Within DFT (PBEsol), Ba₂ZrSnO₆ [P4/mmm] is found to have a mean electronic relative permittivity of 4.699, a long-wavelength refractive index (mean over directions) of 2.168 and a birefringence (extraordinary less ordinary index) of -0.007. Within DFT (PBE), BaPbTi2O6 [I4mm] is found to have a mean electronic relative permittivity of 5.652, a long-wavelength refractive index (mean over directions) of 2.377 and a birefringence (extraordinary less ordinary index) of -0.132. Within DFT (PBEsol), Si5GeC6 [P31m] is found to have a mean electronic relative permittivity of 7.289, a long-wavelength refractive index (mean over directions) of 2.700 and a birefringence (extraordinary less ordinary index) of 0.064. Cs₄Br₃Cl [Im3̄m] was studied in DFT (PBEsol), where its mean electronic relative permittivity equals 3.134, its long-wavelength refractive index (mean over directions) equals 1.770 and its birefringence (extraordinary less ordinary index) equals 0.000. Ag₂BrCl [P4/mmm] was studied in DFT (PBE), where its mean electronic relative permittivity equals 5.439 and its long-wavelength refractive index (mean over directions) equals 2.332. MgCN₂ [C2/m] was studied in DFT (PBEsol), where its mean electronic relative permittivity equals 3.380 and its long-wavelength refractive index (mean over directions) equals 1.839. Within DFT (PBEsol), YScTaNbO₈ [P2] is found to have a mean electronic relative permittivity of 5.086 and a long-wavelength refractive index (mean over directions) of 2.255. Within DFT (PBEsol), CsKGe₂I₆ [R3m] (remark: doubtful) is found to have a mean electronic relative permittivity of 8.951 and a long-wavelength refractive index (mean over directions) of 2.992. Within DFT (PBEsol), KNbO3 [P4mm] is found to have a mean electronic relative permittivity of 5.802 and a long-wavelength refractive index (mean over directions) of 2.409. Experimentally, KNbO3 (Amm2) has an electronic permittivity of 4.69 and a refractive index of 2.33 (at 633 nm). Within DFT (PBE), ScInAl₂O₆ [R3] is found to have a mean electronic relative permittivity of 4.198, a long-wavelength refractive index (mean over directions) of 2.049 and a birefringence (extraordinary less ordinary index) of -0.069. Within DFT (PBE), Mg₂Zn₂SeTe₃ [Pmm2] (remark: doubtful) is found to have a mean electronic relative permittivity of 6.888. BaCaSn₂O₆ [Fm3̄m] was studied in DFT (PBE) (remark: doubtful), where its mean electronic relative permittivity equals 4.657 and its long-wavelength refractive index (mean over directions) equals 2.158. Within DFT-LDA, geikielite (MgTiO₃) is found to have a mean electronic relative permittivity of 4.764, a long-wavelength refractive index (mean over directions) of 2.183 and a birefringence (extraordinary less ordinary index) of -0.301. Experiment gives MgTiO3 (R-3) a refractive index of 2.19 (geikielite (hexagonal), mean index). ferroelectric LiNbO₃ [R3c] was studied in r2SCAN meta-GGA, where its mean electronic relative permittivity equals 4.902, its long-wavelength refractive index (mean over directions) equals 2.214 and its birefringence (extraordinary less ordinary index) equals -0.057. In experiments on LiNbO3 (R3c), the electronic permittivity is 4.5 (single crystal, at 1060 nm, square of refractive index at 1.06 um), the refractive index is 2.29 (at 633 nm, zero field) and the size of the birefringence is 0.09 (single crystal, at 589 nm). InGa3AlBP6 [P1] was studied in DFT (PBEsol) (remark: doubtful), where its mean electronic relative permittivity equals 10.82 and its long-wavelength refractive index (mean over directions) equals 3.289. HfZr₂TiO₈ [Pmm2] was studied in DFT (PBE), where its mean electronic relative permittivity equals 6.093. KNaZn₂F₆ [Fm3̄m] was studied in DFT-LDA, where its mean electronic relative permittivity equals 2.352, its long-wavelength refractive index (mean over directions) equals 1.534 and its birefringence (extraordinary less ordinary index) equals 0.000. Within DFT (PBE), Hf₂ZrTiO₈ [C222] is found to have a mean electronic relative permittivity of 4.747 and a long-wavelength refractive index (mean over directions) of 2.179. Within DFT (PBEsol), InGa₃O₆ [R3] is found to have a mean electronic relative permittivity of 4.588, a long-wavelength refractive index (mean over directions) of 2.142 and a birefringence (extraordinary less ordinary index) of -0.037. La₂YAlO₆ [R3̄] was studied in DFT (PBEsol), where its mean electronic relative permittivity equals 4.743 and its long-wavelength refractive index (mean over directions) equals 2.178. Ge2SnN4 [Pm] was studied in DFT (PBEsol) (remark: doubtful), where its mean electronic relative permittivity equals 5.885. Within DFT (PBE), Al₄AsP₃ [P4̄3m] is found to have a mean electronic relative permittivity of 8.460, a long-wavelength refractive index (mean over directions) of 2.909 and a birefringence (extraordinary less ordinary index) of 0.000. Within DFT (PBE), tetragonal SrTiO₃ [I4/mcm] is found to have a mean electronic relative permittivity of 6.303 and a long-wavelength refractive index (mean over directions) of 2.510. Experimentally, SrTiO3 (perovskite, Pm-3m) has an electronic permittivity of 5.2. Experimentally, SrTiO3 (phase not stated) has a refractive index of 2.38 (4.2 to 300 K). Within DFT (PBEsol), Sn2MoWO10 [Pm] is found to have a mean electronic relative permittivity of 3.929 and a long-wavelength refractive index (mean over directions) of 1.982. AlBPN [I2₁2₁2₁] was studied in DFT (PBE), where its mean electronic relative permittivity equals 10.93 and its long-wavelength refractive index (mean over directions) equals 3.305. OsRuP₄ [P2₁/c] was studied in DFT (PBEsol) (remark: doubtful), where its mean electronic relative permittivity equals 18.63 and its long-wavelength refractive index (mean over directions) equals 4.317. Within DFT (PBEsol), Li₄BrCl₃ [Pm3̄m] is found to have a mean electronic relative permittivity of 3.195, a long-wavelength refractive index (mean over directions) of 1.787 and a birefringence (extraordinary less ordinary index) of 0.000. BaSrTi₂O₆ [Fm3̄m] was studied in DFT (PBEsol), where its mean electronic relative permittivity equals 6.580, its long-wavelength refractive index (mean over directions) equals 2.565 and its birefringence (extraordinary less ordinary index) equals 0.000. Experiment gives Ba0.5Sr0.5TiO3 (alloy, Pm-3m) an electronic permittivity of 5.48 (298 K, square of refractive index, film deposited at 50% OMR, refractive index squared) and a refractive index of 2.45 (film, at 470 nm, 298 K). BiAsF10 [P4/m] was studied in PBE+D3(BJ), where its mean electronic relative permittivity equals 2.315, its long-wavelength refractive index (mean over directions) equals 1.522 and its birefringence (extraordinary less ordinary index) equals 0.085. Within DFT-LDA, α-CsHF₂ is found to have a mean electronic relative permittivity of 2.176, a long-wavelength refractive index (mean over directions) of 1.475 and a birefringence (extraordinary less ordinary index) of 0.002. Within DFT (PBE), CsRbNa₂H₄O₄ [Cm] is found to have a mean electronic relative permittivity of 2.234 and a long-wavelength refractive index (mean over directions) of 1.495. LiZnP [F-43m] was studied in DFT (PBE), where its mean electronic relative permittivity equals 9.985, its long-wavelength refractive index (mean over directions) equals 3.160 and its birefringence (extraordinary less ordinary index) equals 0.000.